First-principles data

DFT (PBEsol) predicts that a periodically ordered alloy containing 1 Si_N per 8 N lattice sites in TiN in Fm-3m, cubic (neutral Ti8N7Si cell of symmetry Fm-3m, in tension along [100], other stresses relaxed) has a σ_true at 15% tensile strain of 31.0 GPa, a σ_true at 17.5% tensile strain of 30.9 GPa and a σ_true at 20% tensile strain of 30.1 GPa.

PBEsol on r2SCAN+rVV10 geometries gives a shorted metal-ferroelectric-metal structure of Pca2_1 Hf0.5Zr0.5O2(001) with Mo(110) as top and bottom electrodes (8 cation planes thick, ordered alloy, bcc Mo strained to fit the film, abrupt single-domain model, polarization counted from cubic fluorite, with V in place of all the outermost cations and 1/2 O added for each outermost cation at its top interface) (remark: not checked against measurements; sensitive to spin; such voltages were far off in lab checks, mostly with the wrong sign) a built-in bias from the top-minus-bottom electron barrier difference at zero electric displacement of 0.64 V.

r2SCAN with HSE06 band edges predicts that the Cr_Mg defect in ordered Mg0.5Zn0.5O in Pmc21, orthorhombic (chemically ordered alloy) (remark: a further charge may be stable; a charge may not be stable; this method missed its lab check) has a highest thermodynamically stable charge state of 3 e.

rev-vdW-DF2 predicts that an ordered monolayer of the thiol C11H24S (R-SH → RS* + ½ H2, R = undecyl) on clean (110) facet of NiAl (4.33 × 10¹⁴ molecules/cm², 1 per cell) has a n(gauche) for the tail bonds of 0 per cell, an average number of bonds to the surface of 2 per molecule, a molecule–substrate bond length d(S–Ni) of 2.27 angstrom and a molecule–substrate bond length d(S–Al) of 2.36 angstrom.

r2SCAN+rVV10 predicts that the rearranged, fluorinated (-111) surface of monoclinic ZrO2 with fluorine on it, after exchange of 3.0 oxygen atoms per square nanometer for 2 F each (1.33 nm^2 surface supercell) (remark: a rebuilt layer, which a real surface needn't reach) has a modification-induced vacuum level shift, measured against the potential deep inside the slab of -0.16 eV.

ωB97X-D3(BJ) predicts that the gas-phase protolysis Pt(CH3)CpI2 + HI → PtCpI3 + CH4 has an entropy change of the reaction at 298 K and 1 bar of -1.1 J/(mol K) and a ΔZPVE from reactants to products of 6.4 kJ mol⁻¹.

r2SCAN+rVV10 predicts that the reaction N2H4(g) → N2H3* + H* (dissociative adsorption; N2H3 goes to the Al atom and H to the N atom) at two bonded surface atoms (bare Al and bare N) on AlN(11-20) (clean surface) (slab area 1.07 nm² per cell) (remark: its k-points omit Γ, so the gap may be too wide) has a calculated E_LUMO − E_HOMO of the thin slab before the step (surface states counted) of 4.03 eV, a calculated thin-slab band gap including surface states at the transition state of 3.80 eV and a calculated energy gap of the thin slab including surface states with the products bound to the surface of 3.55 eV.

r2SCAN+rVV10//rev-vdW-DF2 predicts that CCCHC(C)O(ads) → CCCHCC(ads) + O(ads) on Al/Cu-terminated θ-CuAl2(101) (remark: not checked against measurements) has a reaction energy at infinite separation of the adsorbed species of -0.78 eV.

DFT (r2SCAN) predicts that Mg at the Σ13 (431)[-111] symmetric tilt grain boundary in fcc Cu (substituting on the most compressed Cu site, one solute atom per 0.98 nm²) (remark: this method missed its lab check) has a segregation energy relative to a substitutional site in bulk Cu (negative = favorable segregation) of 0.05 eV.

DFT (r2SCAN) gives an In atom (bonded to 5 O; 3.41 Å from the defect) at interstitial H (charge -1; as H on metal; nearest metals In at 1.8 Å, In at 1.9 Å, Ga at 2.8 Å, In at 3.1 Å and In at 3.4 Å) in amorphous ternary oxide containing indium and gallium in a mole ratio of 3 to 1 (remark: not checked against measurements; a learned potential made the glass; usually not the lowest form at this charge; without the cell's charged background, about 0.2 eV higher per unit of positive charge; with the core hole its sign may differ) an In 1s binding energy shift in the initial-state approximation, relative to the In mean in the pristine film of 0.48 eV and a change in the atom's initial-state In 1s binding energy on introducing the defect of -0.21 eV.

HSE06+D3(BJ) predicts that an S vacancy with added 2 H near the interface of amorphous SiO2 on monolayer MoS2 (1.5 Å into the monolayer MoS2 from interface 1) (remark: one site in one model; a broken-symmetry spin state; not checked against measurements) has a passivation energy gain relative to 2 free H atoms (positive = bound), for charge -1 both with and without the added atoms of 5.10 eV and a binding energy (positive if bound) relative to 2 free H atoms (Fermi level at the CBM of monolayer MoS2) of 5.10 eV.

r2SCAN+rVV10 gives the reaction O-Ti(C5Me5)(OMe)2* + H2O → O-Ti(C5Me5)(OH)(OMe)* + MeOH (co-reactant's ligand exchange; following O-H* + Ti(C5Me5)(OMe)3 → O-Ti(C5Me5)(OMe)2* + MeOH; the grafted Ti is bonded to one O of the surface) on hydroxylated anatase-phase TiO2 (001), terminal OH site density 4.7 per nm² (periodic surface cell, 1.28 nm²) (remark: this method missed its lab check on barriers) an E_a (relative to the adsorbed state) of 0.87 eV, a transition-state energy relative to the separated reactants of -0.03 eV, an E_b,rev referenced to the adsorbed products of 0.25 eV and an overall activation energy, largest rise from any state to a later one, with desorption included of 0.91 eV.

RPBE predicts that AlAs in F-43m, cubic (tensile axis ∥ [211], all other σ_ij = 0) has a σ_true at 1% tensile strain of 1.02 GPa, a σ_true at 2.5% tensile strain of 2.53 GPa, a σ_true at 5% tensile strain of 4.96 GPa, a σ_true at 7.5% tensile strain of 7.17 GPa, a σ_true at 10% tensile strain of 9.14 GPa and a σ_true at 12.5% tensile strain of 10.8 GPa.

PBEsol on rescaled r2SCAN geometries gives the bound B–vacancy pair, with the vacancy on the Mo site, in Mo3Al in Pm-3n, cubic (11 Mo and 1 Al around B, with one Al hop giving V_Al + Al_Mo) (remark: not checked against measurements) a binding energy E_b between the vacancy and the B interstitial (zero-point vibrations omitted, positive if binding is favourable) of 3.33 eV and an energy released when the vacancy captures an interstitial B atom (positive if exothermic, with r²SCAN zero-point correction) of 3.41 eV.

r2SCAN+rVV10 gives the reaction O-H* + Ge2H6 → O-GeH3* + GeH4 (first ligand exchange; GeH3 = germyl) on hydroxylated α-Al2O3(0001) surface bearing 15.3 bridging OH per nm² (slab area 1.37 nm² per cell) a difference in surface-normal dipole per cell, reacted surface without any gaseous product minus the step's starting surface (positive towards the vacuum) of -0.06 e Å.

DFT (r2SCAN) gives an O atom (bonded to 1 Ga and 3 Zn; 3.05 Å from the defect) at an O vacancy holding one H (charge -1; as H on metal; the missing O was bonded to 1 In, 1 Ga and 1 Zn; nearest metals Ga at 1.5 Å, Zn at 1.7 Å, In at 2.3 Å, Zn at 3.0 Å and Zn at 3.3 Å) in amorphous InGaZnO4 of low density (5.24 g/cm³) (remark: such values missed their lab check; a learned potential made the glass; it may ionize in a larger cell; metals trap two of the electrons, and in HSE06 such forms are almost never as stable as charge +1) a ¹⁷O quadrupolar coupling constant C_Q of 2.75 MHz and an EFG asymmetry parameter η of 0.63.

DFT (r2SCAN) gives tungsten interstitial in amorphous GeSe (charge state +6, averaged over the lowest-energy site in each cell) (remark: a learned potential made the glass) a net Bader charge of W of 1.06 e and a spin moment of the whole cell (N↑ − N↓) of 0.0 μB.

DFT (r2SCAN) predicts that an In atom (with a share of the trapped electrons; neighbours O at 2.15, 2.17 and 2.31 Å; nearest metal In at 2.99 Å; 1.66 Å from the defect) at an O vacancy with one H 2.5 Å away (charge -1; as H on metal; the missing O was bonded to 3 In; the metals nearest to the vacant site are In at 1.7 Å, In at 2.0 Å, In at 2.5 Å, In at 3.3 Å and In at 4.0 Å) in In2O3 with an amorphous structure (remark: not checked against measurements; a learned potential made the glass; it may ionize in a larger cell; metals trap two of the electrons, and in HSE06 such forms are almost never as stable as charge +1; without the cell's charged background, about 0.2 eV higher per unit of positive charge; with the core hole its sign may differ) has an In 1s binding energy shift in the initial-state approximation, relative to the In mean in the pristine film of 0.35 eV and a change in the atom's initial-state In 1s binding energy on introducing the defect of 0.15 eV.

DFT (r2SCAN) predicts that an extra Ba atom in amorphous Si2N2O (charge +2, Fermi level at mid-gap, mean over cells' lowest sites) (remark: not checked against measurements; a learned potential made the glass) has a heat of solution relative to bulk Ba of -1.64 eV and a solution energy relative to a free Ba atom of -3.66 eV.

RPBE + harmonic transition-state theory on rescaled r2SCAN geometries and vibrations predicts that interstitial He (He_i) diffusion in Mo3Si in Pm-3n, cubic (p(He) = 1 bar, dilute-solution approximation, compound formation neglected) (remark: not checked against measurements) has a log10 P (permeability in atoms/m/s, T = 100 °C) of -63.6, a log10 P (permeability in atoms/m/s, T = 400 °C) of -28.1 and a log10 P (permeability in atoms/m/s, T = 800 °C) of -11.6.

hybrid DFT (HSE06) predicts that Sc on Hf's site next to interstitial Cu in monoclinic HfO2 in P21/c (net spin 1 μB at charge +1 and 0 μB at charge 0) (remark: the host also self-traps holes; such energies were too low in their lab check) has a vertical optical emission energy, defect to valence band, charge 0 before capture of 1.15 eV and a vertical valence-band-to-defect transition energy, initial charge +1 of 4.23 eV.

HSE06 on r2SCAN+rVV10 geometries gives Hf0.5Zr0.5O2, tetragonal, S.G. P42/nmc, cation sites 12.5% Al and 6.25% Mo (σ = 0, single SQS configuration, Hf13Zr13Al4Mo2O64) (remark: the same calculation in r2SCAN+rVV10 missed its lab check; the tetragonal cell is distorted, and is tetragonal only on average) an E − E_Pca2_1 of -48.8 meV per formula unit.

DFT (PBEsol) predicts that the band of the antisymmetric Co-C stretch of CH bonded to two C and Co (one mode per cell) at the reacting site after the step CoCp(CO)2 → Co(C5H5)(CO)* + CO* on pristine Mo(110) (supercell cross-section 1.1 nm²) (remark: the product may have lower forms) has an average interatomic distance in the bonds that stretch of 2.064 angstrom.

RPBE//r2SCAN+rVV10 predicts that the etch step H2O2(g) → H2O (near the surface, with no covalent bond to it) + O (on the site's neighbour Si and a further Si), with the surface's Si-Si and P-Si parted (the first reaction of H2O2 near the Si-Si back bond of (*Si)2(*SiH)SiH; doped with P; P in place of a subsurface Si, two bonds from the site) on Si(100)-2×1 with the dangling bond of every dimer atom saturated by one H (supercell cross-section 1.18 nm²) (remark: not checked against measurements; a state is metallic, and so sensitive to the k-mesh; for very heavy doping, and the dopant's effect is uncertain by about 0.1 eV) has a reaction energy ΔE_r (product relative to isolated reactants) of -3.40 eV.